Calculated properties

formula & space group & system & functional & remark & result & lab value \\
\hline
MgCu$_2$ Laves phase & - & under an applied pressure of 10 GPa & GGA-PBEsol & - & electronic density of states near the Fermi level (within about 0.2 eV) 0.407 states/eV per atom; T$_m$ 1378 K & MgCu2 (Fd-3m) at ambient pressure: melting point 800 °C (cooling curves) \\
TiNbN2 & I41/amd & - & r²SCAN & - & electronic density of states near the Fermi level (within about 0.2 eV) 0.444 states/eV per atom; relative energy vs. the Pmm2 polymorph -105.4 meV atom⁻¹ & - \\
ordered Sn$_{0.375}$Ge$_{0.375}$Si$_{0.25}$ & P3m1 & - & GGA-PBEsol & - & electronic density of states near the Fermi level (within about 0.2 eV) 0.078 states/eV per atom; G$_H$ 35.47 GPa; Young's modulus (Voigt–Reuss–Hill average) 88.64 GPa; second-order elastic constant C$_{11}$ 108.8 GPa; second-order elastic constant C$_{12}$ 37.93 GPa; second-order elastic constant C$_{13}$ 27.10 GPa & - \\
δ2-MoN & - & +1% isotropic strain within the (0001) plane & GGA-PBE & - & electronic density of states near the Fermi level (within about 0.2 eV) 0.489 states/eV per atom; average Fermi velocity 6.747 10⁵ m/s; energy difference ΔE with respect to the unstrained lattice 3.776 meV atom⁻¹; avg. in-plane stress (+ = tension) 6.277 GPa & - \\
MoReP$_2$Br$_2$ & P$\bar{6}$m2 & - & PBE+D3(BJ) & - & electronic density of states near the Fermi level (within about 0.2 eV) 0.622 states/eV per atom & - \\
KIn$_2$CSb & P4mm & -1.5% isotropic strain within the (001) plane & LDA & doubtful & electronic density of states near the Fermi level (within about 0.2 eV) 0.330 states/eV per atom & - \\
ZrSnAs₂I₂ & P2/m & - & LDA & - & electronic density of states near the Fermi level (within about 0.2 eV) 0.592 states/eV per atom & - \\
B2 NiGa & Pm$\bar{3}$m & - & GGA-PBE & - & electronic density of states near the Fermi level (within about 0.2 eV) 0.448 states/eV per atom; average Fermi velocity 7.107 10⁵ m/s; orientationally averaged unscreened plasma frequency 7.047 eV; ρ × λ (directional average) 7.247 10⁻¹⁶ Ω m² & - \\
β′-TaRu & - & +1% isotropic strain within the (001) plane & LDA & - & electronic density of states near the Fermi level (within about 0.2 eV) 0.993 states/eV per atom; average Fermi velocity 4.912 10⁵ m/s; energy difference ΔE with respect to the unstrained lattice 3.574 meV atom⁻¹; avg. in-plane stress (+ = tension) 3.694 GPa & - \\
rocksalt LaSb & - & under an applied pressure of 0.5 GPa & LDA (VWN) & - & electronic density of states near the Fermi level (within about 0.2 eV) 0.141 states/eV per atom & - \\
CoNiSi$_2$ & Pmc2$_1$ & -1.5% isotropic strain within the (010) plane & GGA-PBE & - & electronic density of states near the Fermi level (within about 0.2 eV) 0.330 states/eV per atom; energy difference ΔE with respect to the unstrained lattice 5.543 meV atom⁻¹; avg. in-plane stress (+ = tension) -5.001 GPa & - \\
PbTi$_2$HfO$_6$ & P4/mmm & in the unit cell of BaTi$_2$HfO$_6$ & optB88-vdW & - & electronic density of states near the Fermi level (within about 0.2 eV) 0.614 states/eV per atom & - \\
NbWMoS6 & - & sheet & GGA-PBEsol & - & electronic density of states near the Fermi level (within about 0.2 eV) 0.347 states/eV per atom & - \\
hcp Ag & - & -1% isotropic strain within the (0001) plane & GGA-PBE & - & electronic density of states near the Fermi level (within about 0.2 eV) 0.293 states/eV per atom; average Fermi velocity 13.14 10⁵ m/s; avg. in-plane stress (+ = tension) -1.660 GPa & - \\
LiNbSe3 & R-3c & at 4 GPa & LAK & - & electronic density of states near the Fermi level (within about 0.2 eV) 0.113 states/eV per atom & - \\
SnGe7 & P-43m & - & GGA-PBE & doubtful & electronic density of states near the Fermi level (within about 0.2 eV) 0.048 states/eV per atom & - \\